First-principles data

HSE06 run on YP0.5Cr0.5O4 (I4122), disordered solid solution finished: calculated VBM–CBM gap = 2.22 eV
HSE06 run on CdS0.114Se0.886 (F-43m), disordered solid solution finished: calculated E_gap with SO coupling = 1.46 eV, calculated bandgap bowing coefficient b = 0.19 eV
r2SCAN+U+rVV10 run on C6H12N2NiO6(0 0 1) surface (P21), top layer H, then OH2 (out of CONH3), C (out of CH), COH, H (out of CH), CNH (out of CONH3) and O, from the bulk band edges finished: CBM depth below vacuum = 1.97 eV
r2SCAN with HSE06 band edges run on orthorhombic Y2TiO5 (Pnma), Y antisite on the Ti site (Y_Ti) finished: ZPL position for electron capture by a center of charge 0 = 4.02 eV, lattice relaxation energy for electron capture by the 0 charge state = 1.34 eV, average phonon energy ⟨ħω⟩ for electron trapping at a defect of charge 0 = 52 meV, lower bound to the Huang-Rhys S factor for electron capture at a centre in charge state 0 = 25.8, classical activation energy for non-radiative electron capture by a centre of charge 0 = 1.34 eV, emission peak energy for radiative electron capture in charge state 0 = 2.68 eV
r2SCAN run on beta-gallium(III) oxide (C2/m), C-for-O substitution paired with a F-for-O substitution (C_O–F_O) (remark: the host may rearrange around C_O–F_O(+3); the host may rearrange around C_O(+2)) finished: binding energy Eb (energy released on pairing) for (C_O-F_O)^+3 from C_O^+2 + F_O^+1 = -0.33 eV
r2SCAN run on beryllium(10-10) surface (P63/mmc), top layer Be, then Be finished: out-of-plane displacement of outer beryllium atoms (positive away from the slab centre) = -0.16 angstrom
HSE06 run on hexagonal boron nitride (P63/mmc), migration of the Co interstitial, charge state +1, unpaired electrons: 2 finished: migration energy in the (0 0 1) plane = 0.75 eV
r2SCAN with HSE06 band edges run on tetragonal yttrium tantalate (I41/a), Cl-for-O substitution (Cl_O) (remark: further charges may be stable) finished: zero-phonon line for hole capture in charge state 0 = 4.39 eV, lattice relaxation energy for hole capture by the 0 charge state = 0.91 eV, average phonon energy ⟨ħω⟩ for hole trapping at a defect of charge 0 = 79 meV, Huang–Rhys factor (lower bound) for hole capture in the 0 charge state = 11.6, classical activation energy for non-radiative capture of a hole by the defect with charge 0 = 3.33 eV, luminescence peak if a centre of charge 0 captures a hole radiatively = 3.48 eV
r2SCAN run on magnetoplumbite-type strontium hexagallate, neutral missing Ga atom (v_Ga), Wyckoff 12k, frac. coords. 0.17 0.34 0.11, μ_Ga at the Ga-rich limit finished: defect formation enthalpy ΔHf = 8.19 eV
r2SCAN with HSE06 band edges run on yavapaiite-type BaHf(PO4)2, N-for-O substitution (N_O), 8j site at (0.03, 0.26, 0.31) finished: number of singly occupied orbitals in the +1 charge state = 2, number of singly occupied orbitals in the 0 charge state = 1, number of singly occupied orbitals in the -1 charge state = 0.00
r2SCAN+rVV10 with HSE06 band edges run on AgIn2AsS2 (I-4m2), In vacancy (remark: further charges may be stable) finished: transition level ε(+1/-1) measured from the VBM = 0.58 eV, transition level ε(+1/-1) measured down from the CBM = 0.21 eV
r2SCAN run on ThPSe (P4/nmm), (102) surface, ending in ThP over 2 Se finished: average surface stress (fxx + fyy)/2 (positive in tension) = -0.7 N/m
HSE06 run on zinc-blende gallium arsenide, Se-for-As substitution paired with a missing Ga atom (Se_As–v_Ga) finished: defect magnetic moment μ in the q = -1 state = 1 μ_B, defect magnetic moment μ in the q = -2 state = 0 μ_B
r2SCAN run on BaPt2Sb2(0 0 1) surface (C2/m), top layer a half layer of Ba, then Pt finished: electron work function = 1.59 eV
r2SCAN run on TaFeGe (Pnma), neutral missing Ta atom (v_Ta), tantalum chemical potential at its upper limit finished: defect formation enthalpy ΔHf = 1.81 eV
r2SCAN run on monoclinic Gd2O3 (C2/m), (20-1) surface, ending in O over O and 2 Gd finished: average surface stress (fxx + fyy)/2 (positive in tension) = 2.5 N/m